{"compound": "magnesium molybdenum phosphide (Mg3MoP4)", "space_group": "No. 31", "system": "ε = +1% along [100], all other strain components zero", "method": "HSE06 hybrid DFT", "frequency of the lowest Γ-point optical mode (negative values denote imaginary frequencies) [cm^-1]": 61.89}
{"compound": "Sn2SSeTe2", "space_group": "No. 156", "method": "rVV10", "remark": "doubtful: it relaxed to a cell whose proportions differ from the given one's by over 8%", "frequency of the lowest Γ-point optical mode (negative values denote imaginary frequencies) [cm^-1]": 21.20}
{"compound": "AgH (silver hydride)", "space_group": "No. 194", "method": "vdW-DF3-opt1", "frequency of the lowest Γ-point optical mode (negative values denote imaginary frequencies) [cm^-1]": -1176}
{"compound": "RuO4 (ruthenium tetroxide)", "space_group": "No. 121", "method": "HSE06+D3", "frequency of the lowest Γ-point optical mode (negative values denote imaginary frequencies) [cm^-1]": 80.28}
{"compound": "In2SnTe5", "space_group": "P1", "method": "HSE06 hybrid DFT", "frequency of the lowest Γ-point optical mode (negative values denote imaginary frequencies) [cm^-1]": 29.10}
{"compound": "strontium iron cobalt silicide (SrFeCoSi2)", "space_group": "No. 119", "system": "biaxial ε∥ = +2.25%, (001) plane", "method": "PET-OMat-S (machine-learned potential)", "frequency of the lowest Γ-point optical mode (negative values denote imaginary frequencies) [cm^-1]": 141.1}
{"compound": "NaIn3P2Se2", "space_group": "No. 115", "method": "HSE06 hybrid DFT", "frequency of the lowest Γ-point optical mode (negative values denote imaginary frequencies) [cm^-1]": 41.06}
{"compound": "Cu2PbSTeSe", "space_group": "No. 4", "method": "PET-MAD-S 1.6 (machine-learned potential)", "frequency of the lowest Γ-point optical mode (negative values denote imaginary frequencies) [cm^-1]": 20.07}
{"compound": "ZrZnBi", "space_group": "I4/mmm", "method": "PET-OMat-S (machine-learned potential)", "frequency of the lowest Γ-point optical mode (negative values denote imaginary frequencies) [cm^-1]": 58.82}
{"compound": "Ca2Co2BSi", "space_group": "No. 71", "system": "biaxial ε∥ = -2%, (100) plane", "method": "HSE06 hybrid DFT", "frequency of the lowest Γ-point optical mode (negative values denote imaginary frequencies) [cm^-1]": 104.3}
{"compound": "intermetallic Ta2CoAl3", "space_group": "No. 166", "system": "ε = +1% along [11-20], all other strain components zero", "method": "SevenNet-l3i5 (machine-learned potential)", "frequency of the lowest Γ-point optical mode (negative values denote imaginary frequencies) [cm^-1]": 63.42}
{"compound": "In3PSb2", "space_group": "Pmm2", "method": "PET-OMat-S (machine-learned potential)", "frequency of the lowest Γ-point optical mode (negative values denote imaginary frequencies) [cm^-1]": 32.14, "directionally averaged lattice thermal conductivity κL at 300 K [W/(m K)]": 6.541, "isotropic average of the lattice thermal conductivity tensor at 300 K in the absence of isotopic disorder [W/(m K)]": 6.561}
{"compound": "SrNiGeN", "space_group": "P4/nmm", "method": "DFT (PBEsol)", "frequency of the lowest Γ-point optical mode (negative values denote imaginary frequencies) [cm^-1]": 94.64, "ab-plane electron-phonon resistivity at 300 K [μΩ cm]": 33.02, "ρph(300 K) along c [μΩ cm]": 70.69, "electron-phonon coupling constant λ": 0.316, "electron mean free path at 300 K [nm]": 6.913}
{"compound": "K2MgSnS4", "space_group": "I-42m", "method": "MACE-MPA-0 (machine-learned potential)", "frequency of the lowest Γ-point optical mode (negative values denote imaginary frequencies) [cm^-1]": 70.83}
{"compound": "MgPb2SSe2", "space_group": "Cmc21", "method": "PET-MAD-S 1.6 (machine-learned potential)", "frequency of the lowest Γ-point optical mode (negative values denote imaginary frequencies) [cm^-1]": 34.49}
{"compound": "Ge2AlTaO6", "space_group": "No. 25", "method": "MACE-MPA-0 (machine-learned potential)", "frequency of the lowest Γ-point optical mode (negative values denote imaginary frequencies) [cm^-1]": -237.6}